Computed values

crystal	space group	case	functional	remark	result
ZnPS3	C2/m	Cl atom occupying a S lattice site (site 1 of 2), 1 in 18	HSEsol	doubtful	net spin magnetisation per cell 0.999 μ_B
KNa5S6	Amm2	neutral vacancy on the Na sublattice (site 1 of 3), 36-atom cell	DFT (LDA)	doubtful	net spin magnetisation per cell 0.165 μ_B; maximum site-projected spin moment 0.015 μ_B
Cu2InGaO4	P-3m1	neutral vacancy on the Cu sublattice, 32-atom cell	PW91	doubtful	net spin magnetisation per cell 0.000 μ_B; maximum site-projected spin moment 0.000 μ_B
Si2GeO6	C2	N atom occupying an O lattice site (site 1 of 3), 16.7% N	DFT-PBEsol	-	net spin magnetisation per cell 1 μ_B; maximum site-projected spin moment 0.550 μ_B
In3GaN4	Pm	neutral vacancy on the Ga sublattice, 32-atom cell	DFT-PBE	-	net spin magnetisation per cell 3 μ_B; maximum site-projected spin moment 0.486 μ_B
GeBi2Sb2Te7	P3m1	Hf atom occupying a Sb lattice site (site 1 of 2), 1 in 6	AM05	doubtful	net spin magnetisation per cell 0.324 μ_B; maximum site-projected spin moment 0.061 μ_B
ZrSi5N8	I-4	Bi atom occupying a Si lattice site (site 1 of 2), 1 in 10	WC	doubtful	net spin magnetisation per cell 0.333 μ_B; maximum site-projected spin moment 0.059 μ_B
KAg2SbS4	I-42m	Mn substituting for Ag, 1 in 8	DFT-HSE06	doubtful	net spin magnetisation per cell 6 μ_B